Simulation summary

According to r2SCAN+rVV10, cesium potassium mercury fluoride (Cs3KHg2F9) (space group P-3m1, no. 164) has a formation enthalpy of -2.36 eV/atom.

At the r2SCAN+rVV10 level, thallium aluminum telluride (TlAlTe2) (space group I4/mcm, no. 140) shows a formation enthalpy of -0.55 eV/atom.

At the r²SCAN level, silver zinc indium sulfide (AgZn2InS4) (space group Pmn21, no. 31) shows a formation enthalpy of -0.77 eV/atom.

According to r²SCAN, Zr6AgIn intermetallic (space group Pm-3, no. 200) has a formation enthalpy of -0.15 eV/atom.

At the r²SCAN level, chalcopyrite ZnSiAs2 (space group I-42d) shows a formation enthalpy of -0.28 eV/atom. Experimentally, it has a formation enthalpy of -92.9 kJ/mol.

At the r2SCAN+rVV10 level, beryllium arsenide (BeAs2) (space group I4122, no. 98) shows a formation enthalpy of 0.01 eV/atom.

According to r2SCAN+rVV10, Mg2SeS (space group P-4m2) has a formation enthalpy of -1.54 eV/atom.

According to r²SCAN, magnesium iridium boride (Mg2Ir6B) (space group Fm-3m, no. 225) has a formation enthalpy of -0.31 eV/atom.

At the r²SCAN level, La3B2N4 (space group Immm, no. 71) shows a formation enthalpy of -1.51 eV/atom.

According to r2SCAN+rVV10, Ba2Cd3In intermetallic (space group Cm, no. 8) has a formation enthalpy of -0.45 eV/atom.

According to r2SCAN+rVV10, RbAu4Pb4 (space group P42/nmc) has a formation enthalpy of -0.15 eV/atom.

At the r²SCAN level, strontium rhenium nitride (Sr3ReN4) (space group Fmm2, no. 42) shows a formation enthalpy of -0.83 eV/atom.

At the r²SCAN level, Pt5Sn (space group C2/m) (no spin) shows a formation enthalpy of -0.22 eV/atom.

At the r2SCAN+rVV10 level, Cu2BeSnS4 (space group I-4) shows a formation enthalpy of -0.63 eV/atom.

According to r²SCAN, calcium beryllium nitride (Ca2BeN2) (space group I4/mmm, no. 139) has a formation enthalpy of -1.15 eV/atom.

At the r²SCAN level, Sc4Zn3In intermetallic (space group R-3m, no. 166) shows a formation enthalpy of -0.44 eV/atom.

According to r²SCAN, calcium aluminum fluoride (Ca2AlF7) (space group Pnma, no. 62) has a formation enthalpy of -4.09 eV/atom.

According to r2SCAN+rVV10, K4GeSe4 (space group Pnma, no. 62) has a formation enthalpy of -1.18 eV/atom.

At the r²SCAN level, ZrCuSiAs-type LaZnAsO (space group P4/nmm) shows a formation enthalpy of -2.09 eV/atom.

At the r2SCAN+rVV10 level, LaBi5O9 (space group Cm) shows a formation enthalpy of -1.70 eV/atom.

At the HSE06 level, ordered Mg0.75Zn0.25Te (space group I-42m, no. 121) shows a formation enthalpy of -0.93 eV/atom.

According to r²SCAN, CdGeTeO6 (space group P312, no. 149) has a formation enthalpy of -1.44 eV/atom.

At the r2SCAN+U level, CsNiAsO4 (space group R-3, no. 148) shows a formation enthalpy of -1.66 eV/atom.

At the r²SCAN level, molybdenum nitride (MoN2) (space group P-6m2, no. 187) shows a formation enthalpy of -0.40 eV/atom.

At the r2SCAN+rVV10 level, Li2Tl2GeTe4 (space group Fmm2, no. 42) shows a formation enthalpy of -0.54 eV/atom.

According to r2SCAN+rVV10, barium lanthanum oxide (Ba4LaO5) (space group I4, no. 79) has a formation enthalpy of -2.91 eV/atom.

At the r2SCAN0 level, AlSiO3 (space group P-31m, no. 162) shows a formation enthalpy of -3.01 eV/atom.

At the r2SCANh level, barium hafnium oxide (Ba3Hf2O7) (space group I4/mmm, no. 139) shows a formation enthalpy of -3.54 eV/atom.

According to r²SCAN, sodium cadmium arsenide (NaCdAs) (space group Pnma, no. 62) has a formation enthalpy of -0.52 eV/atom.

According to r²SCAN, calcium tin nitride (Ca7SnN6) (space group Ibam, no. 72) has a formation enthalpy of -0.88 eV/atom.

At the r2SCAN+U level, Sm2MnTiO6 (space group P21/c) shows a formation enthalpy of -3.39 eV/atom.

According to r²SCAN, niobium gallium carbide (Nb4GaC2) (space group P63/mmc, no. 194) has a formation enthalpy of -0.61 eV/atom.